Simulation summary

the Ir$_{5}$MoTi$_{4}$ (110) surface in P4/mmm, No. 123 (film thickness 8.1 Å) was studied in DFT (r2SCAN), where its surface energy per unit area equals 2.55 J/m^2.
Within MS-B86bl, the ZrMgSb$_{2}$ (10$\bar{1}$0) surface in P$\bar{3}$m1, No. 164 (film thickness 10.6 Å) is found to have a calculated E$_{g}$ of 0.00 eV.
the Pd$_{2}$LaMgGe$_{2}$ (10$\bar{1}$0) surface in P$\bar{3}$m1, No. 164 (film thickness 7.5 Å) was studied in r²SCAN+SOC, where its E$_{vac}$ − E$_{F}$ equals 4.51 eV.
ordered Mg$_{0.5}$Zn$_{0.5}$S in Pmc2$_{1}$, No. 26 was studied in hybrid DFT (HSE06), where its calculated E$_{g}$ equals 3.88 eV.
Within AM05, the AlCu$_{2}$Ni (100) surface in I4/mmm, No. 139 (film thickness 3.5 Å) is found to have an average DOS within approximately ±0.2 eV of the Fermi level of 0.667 states/eV per atom.
The neutral point defect $\mathrm{In_{Al}}$ (site 2 of 2) in ordered In$_{0.375}$Ga$_{0.375}$Al$_{0.25}$P in Pm, No. 6 (supercell of 32 atoms) was studied in vdW-DF3-opt1, where its calculated largest E$_{g}$ near the Fermi energy equals 0.857 eV and its calculated HOMO-LUMO gap equals 0.857 eV.
the PtCaSi (010) surface in P2$_{1}$/c, No. 14 (film thickness 5.7 Å) was studied in DFT (r2SCAN), where its surface energy per unit area equals 1.12 J/m^2.
Within TM, Cd$_{3}$LaMg$_{2}$ in Amm2, No. 38 is found to have an average DOS within approximately ±0.4 eV of the Fermi level of 0.542 states/eV per atom.
Within PBEsol+SOC, the point defect $\mathrm{Ba_{Cs}}$ in GdCsS$_{2}$ in R$\bar{3}$m, No. 166 (substituted fraction x = 1/7) (remark: doubtful) is found to have a total magnetization of the cell of 48.64 Bohr magnetons, a maximum local spin moment of 6.709 Bohr magnetons and a maximum absolute site-resolved orbital moment m$_{orb}$ of 0.182 Bohr magnetons.
A (100)-oriented film of CrB (approximately 9 Å thick, with W on the outermost Cr sites) was studied in hybrid DFT (HSE06), where its average DOS within approximately ±0.2 eV of the Fermi level equals 0.304 states/eV per atom.
the scheelite-type ReNaO$_{4}$ (001) surface (film thickness 11.5 Å) was studied in DFT (LDA), where its valence band maximum below the vacuum level equals 8.34 eV.
AlTa$_{4}$C$_{3}$ in P6$_{3}$/mmc, No. 194 was studied in WC, where its average DOS within approximately ±0.4 eV of the Fermi level equals 0.318 states/eV per atom.
Within PET-OMat-S (machine-learned potential), the neutral point defect $\mathrm{P_{Ni}}$ in Ni$_{4}$HfP$_{2}$ in P4$_{2}$/mnm, No. 136 (28 atoms per supercell, pure elements as reference) is found to have a ΔE$_{f}$ of 1.55 eV.
PtVS$_{4}$ in C2/m, No. 12 was studied in r²SCAN+D3(BJ), where its average layer spacing d$_{avg}$ equals 5.368 angstrom.
Within hybrid DFT (HSE06), the point defect $\mathrm{P_{Se}}$ in ordered Cd$_{0.125}$Zn$_{0.875}$S$_{0.875}$Se$_{0.125}$ in P3m1, No. 156 (substituted fraction x = 1/4) (remark: doubtful) is found to have a calculated largest E$_{g}$ near the Fermi energy of 1.442 eV, a total magnetization of the cell of 0.000 Bohr magnetons and a maximum local spin moment of 0.000 Bohr magnetons.
Sc$_{5}$Y$_{3}$N$_{8}$ in P2/m, No. 10 was studied in hybrid DFT (HSE06), where its calculated largest E$_{g}$ near the Fermi energy equals 0.940 eV and its calculated HOMO-LUMO gap equals 0.940 eV.
Within DFT (LDA), a 2D slab of InAgP$_{2}$Se$_{6}$ in P$\bar{3}$1c, No. 163 (2L) is found to have a CBM depth below vacuum of 4.96 eV.
Within MS-PBEl, Al2SSeTe in Cc (remark: doubtful: it includes the strain energy of another functional's geometry) is found to have a formation enthalpy of -0.84 eV per atom.
Within hybrid DFT (HSE06), ordered TaTi$_{3}$Si$_{2.5}$Ge$_{1.5}$ in Pm, No. 6 is found to have an average DOS within approximately ±0.4 eV of the Fermi level of 0.405 states/eV per atom.
Within DFT-PBEsol, Ag2Al2S3O in C2 is found to have a calculated density of 4.000 g/cm³, an average distance from each atom to its closest neighbor of 2.102 angstrom, a unit cell dimension a of 11.23 angstrom, a cell length b of 5.620 angstrom, a cell length c of 5.665 angstrom and a β angle of the conventional unit cell of 117.5 °.
Within DFT (r2SCAN), Mg2LaY2 in Cmcm is found to have a volume per atom of 30.2 Å³ per atom.
the TiHfGe (001) surface in I4/mmm, No. 139 (film thickness 22.1 Å) was studied in optPBE-vdW, where its average DOS within approximately ±0.2 eV of the Fermi level equals 0.951 states/eV per atom.
Within hybrid DFT (HSE06), the (010) surface of eta-AuSn4 in Ccce (11.8 Å film) is found to have an E$_{vac}$ − E$_{F}$ of 4.06 eV.
Within MACE-MPA-0 (machine-learned potential), the Pt$_{2}$Ti$_{2}$Mg (101) surface in P4/mbm, No. 127 (film thickness 9.6 Å) (remark: doubtful: the cells may differ in a second way, such as a distortion that only some of them made, so their differences needn't come from the stated change) is found to have a surface energy per unit area of 1.56 J/m^2.
Within hybrid DFT (HSE06), the (001) surface of IrCo4 in I4/mmm (8.5 Å film) (remark: doubtful: it includes the strain energy of another functional's geometry) is found to have a surface energy per unit area of 2.02 J/m^2.
The point defect $\mathrm{P_{O}}$ (3-fold site) in beta-GaAgO$_{2}$ (substituted fraction x = 1/16) was studied in r²SCAN+D3(BJ), where its total magnetization of the cell equals 1 Bohr magnetons and its maximum local spin moment equals 0.233 Bohr magnetons.
Within DFT-PBEsol, the point defect $\mathrm{Mn_{Sc}}$ in Pt$_{9}$CrSc$_{2}$ in P4/mmm, No. 123 (substituted fraction x = 1/4) is found to have a substitution energy of 3.01 eV.
Within PET-OMAD-S (machine-learned potential), the Ag$_{2}$Mg$_{4}$Ca (001) surface in P4$_{2}$/mnm, No. 136 (film thickness 4.5 Å) is found to have a surface energy per unit area of 0.80 J/m^2.
ordered Mg$_{0.5}$Zn$_{0.5}$InSiN$_{3}$ in P1, No. 1 was studied in DFT-PBEsol, where its static ε$_{r}$ equals 10.8.
Se substituting for I (site 1 of 3) in CsRb4I5 in Immm (1 in 15) was studied in hybrid DFT (HSE06), where its unit cell dimension a equals 9.187 angstrom, its cell length b equals 26.53 angstrom, its cell length c equals 5.302 angstrom, its ⟨d⟩ from the doped site to its 6 NNs equals 3.669 angstrom and its atomic volume change ΔΩ/Ω$_{0}$ equals -1.127 %.
Within DFT-PBEsol, the CoTi$_{3}$ (100) surface in Imm2, No. 44 (film thickness 4.3 Å) is found to have a surface energy per unit area of 2.30 J/m^2.
Nb substituting for Ti in Ti3Se4 in P63/m (1 in 12) was studied in DFT (r2SCAN), where its unit cell dimension a equals 9.899 angstrom, its cell length c equals 3.587 angstrom, its ⟨d⟩ from the doped site to its 6 NNs equals 2.632 angstrom and its atomic volume change ΔΩ/Ω$_{0}$ equals 0.182 %.